Calculated properties

DFT-PBE predicts that the (0001) surface of Ni2In3 (space group P-3m1) (21.1 Å film) has a workfunction of 3.98 eV.
DFT (r2SCAN) gives a 2D form of lanthanum tritelluride (LaTe3) a workfunction of 5.73 eV.
DFT-PBEsol gives the (010) orthorhombic PdNiGaAs surface (space group Pmn21, #31) (thickness t = 11.3 Å) a workfunction of 4.85 eV.
PBE+D2 predicts that a 2D form of trigonal ZrSeTe (space group P-3m1, #164) (1-layer slab) (remark: doubtful) has a workfunction of 4.84 eV.
DFT (LDA) gives a (001) film of PdAg2 (about 9 Å thick ({110} on the underlying cubic axes), with Li for the outermost Ag) a workfunction of 3.23 eV.
DFT-PBEsol predicts that the (110) surface of HfZrNbN3 (space group I4mm) (4.5 Å film) has a workfunction of 2.94 eV.
DFT-PBEsol predicts that the (110) cubic ordered Ta0.5Nb0.5Tc surface (space group Fm-3m, #225) (thickness t = 9.0 Å) has a workfunction of 4.89 eV.
DFT-PBEsol gives the (010) monoclinic ordered TiSi0.5Ge0.5 surface (space group C2/m, #12) (thickness t = 5.5 Å) a workfunction of 4.12 eV.
vdW-DF-C09 gives the (10-11) rhombohedral AuCu4 surface (space group R-3m, #166) (thickness t = 4.6 Å) a workfunction of 4.72 eV.
DFT-PBEsol gives a (001) slab of PbBi (roughly 13 Å in thickness, outermost Pb sites occupied by Ge) a workfunction of 4.41 eV.
rev-vdW-DF2 predicts that the (110) B2 NiMn surface (space group Pm-3m, #221) (thickness t = 10.3 Å) has a workfunction of 4.81 eV.
DFT (r2SCAN) predicts that the (11-20) rhombohedral Cu4Al3 surface (space group R-3m, #166) (thickness t = 4.0 Å) has a workfunction of 4.43 eV.
r2SCAN+SOC predicts that the (001) orthorhombic Hf2ZrMoPb2 surface (space group Immm, #71) (thickness t = 7.6 Å) has a workfunction of 4.12 eV.
WC predicts that the (101) surface of Zr2Fe (space group I4/mcm) (6.3 Å film) has a workfunction of 3.31 eV.
DFT-PBEsol gives the (010) monoclinic ordered Ta0.5Nb0.5C surface (space group C2/m, #12) (thickness t = 6.3 Å) a workfunction of 4.18 eV.
DFT-PBE predicts that substitutional Y on the Zr site (site 1 of 2) in a sheet of HfZr2TaS8 (substituted fraction x = 1/4) has a workfunction of 5.39 eV.
DFT-PBEsol predicts that V substituting for W in a sheet of WS2 (8.33% V) has a workfunction of 5.75 eV.
DFT-PBE gives the (110) surface of B2 RuAl (space group Pm-3m) (8.5 Å film) a workfunction of 4.68 eV.
HSE03 predicts that a 2D form of rhombohedral GeSb2Se4 (space group R3m, #160) (number of layers: 2) (remark: doubtful: the step to a band edge, which was taken from another method's bands, may not hold here) has a workfunction of 4.78 eV.
DFT (r2SCAN) gives a (10-10) slab of diniobium carbide (Nb2C) (thickness ≈ 11 Å) a workfunction of 3.28 eV.
DFT (LDA) gives the (100) orthorhombic ordered Ga0.8Al0.2Sb surface (space group Imm2, #44) (thickness t = 6.5 Å) (remark: doubtful) a workfunction of 4.79 eV.
WC predicts that the (100) C54 titanium digermanide surface (space group Fddd, #70) (thickness t = 3.8 Å) has a workfunction of 4.15 eV.
PBE+D3(BJ) predicts that a 2D form of monoclinic ScNbS4 (space group P2/m, #10) (number of layers: 3) has a workfunction of 6.10 eV.
DFT (LDA) gives the (11-20) hexagonal TaMoC2 surface (space group P-6m2, #187) (thickness t = 5.9 Å) a workfunction of 4.42 eV.
DFT-PBE predicts that the (001) orthorhombic W2MoSi6 surface (space group C222, #21) (thickness t = 19.8 Å) has a workfunction of 4.19 eV.
DFT-PBE gives a (100) slab of MgW (roughly 12 Å in thickness, outermost Mg sites occupied by In) a workfunction of 3.97 eV.
rSCAN gives the (001) θ-CuGa2 surface (thickness t = 17.3 Å) a workfunction of 4.90 eV.
rSCAN predicts that a (110) slab of NbRh (thickness ≈ 8 Å) has a workfunction of 4.49 eV.
DFT (LDA) gives the (010) MnP-type palladium monogermanide surface (thickness t = 7.1 Å) a workfunction of 4.78 eV.
PBE+D3(BJ) predicts that a sheet of CdSnS2 (space group R3m) (3 layers) (remark: doubtful) has a workfunction of 4.46 eV.
DFT-PBEsol gives the (001) MnP-type platinum silicide surface (thickness t = 12.0 Å) a workfunction of 4.68 eV. Measurements on PtSi (Pnma) find a work function of 4.97 eV.
DFT-PBEsol predicts that the (11-20) trigonal Co2Pd surface (space group P-3m1, #164) (thickness t = 3.8 Å) has a workfunction of 4.67 eV.